- In₃Te(001) surface [No. 62], 6.5 Å film: DFT-PBEsol work function 4.02 eV
- TiMoSi₄(001) surface [No. 12], 14.1 Å film: HSE03 work function 4.32 eV
- FeIr₂Rh(100) surface [No. 119], 5.6 Å film: BEEF-vdW work function 5.27 eV
- Ca4Pd2Au [R-3m], (0001) surface, 8.1 Å film: DFT-HSE06 work function 2.64 eV
- Sr₂CuO₂ClI(100) surface [No. 107], 9.9 Å film: DFT-r2SCAN work function 4.43 eV
- Ta₂WMo₆, (100) surface slab, about 12 Å thick (on the ordered crystal's own axes), with Nb for the outermost Mo: DFT-HSE06 work function 3.50 eV
- TiPd₇Cu₄(101̄0) surface [No. 164], 3.7 Å film: DFT-r2SCAN work function 4.71 eV
- HfTiNbN₃(112̄0) surface [No. 156], 9.3 Å film: r²SCAN+SOC work function 3.11 eV
- ZrPS(100) surface [No. 129], 3.6 Å film: DFT-PBEsol work function 4.90 eV
- W2RuIr4Cu [P3m1], (11-20) surface, 5.5 Å film: BLYP work function 3.95 eV
- TiRuP(101̄0) surface [No. 189], 16.1 Å film: DFT-PBEsol work function 3.93 eV
- Hf4FePt [P4/mcc], (101) surface, 4.2 Å film: DFT-PBEsol work function 3.81 eV
- Sr₂Ag(001) surface [No. 62], 11.1 Å film: rev-vdW-DF2 work function 2.51 eV
- WPt₂(001) surface [No. 63], 4.5 Å film: MVS work function 5.01 eV
- MoRu(100) surface [No. 5], 14.0 Å film: DFT-r2SCAN work function 4.25 eV
- Fe₃Ir(0001) surface [No. 166], 3.4 Å film: DFT-PBEsol work function 4.32 eV
- Mg₄YAg(001) surface [No. 51], 15.3 Å film: DFT-PBEsol work function 3.43 eV
- ZrNb₂CN₂(101̄0) surface [No. 164], 8.2 Å film: TM work function 4.08 eV
- AgSeO₃, neutral selenium-site vacancy in a sheet, 20-atom cell: TM (remark: doubtful) work function 6.16 eV
- Y₂RhZn₆(112̄0) surface [No. 164], 5.6 Å film: HSE12s work function 4.00 eV
- MnFeB₂(010) surface [No. 38], 5.8 Å film: DFT-HSE06 work function 4.08 eV
- Au₃InGaSb(100) surface [No. 11], 7.7 Å film: rev-vdW-DF2 (remark: doubtful) work function 4.50 eV
- LaPdGe₂(001) surface [No. 63], 8.8 Å film: HISS work function 3.92 eV
- Ti₃GaN(100) surface [No. 127], 14.1 Å film: DFT-HSE06 work function 2.54 eV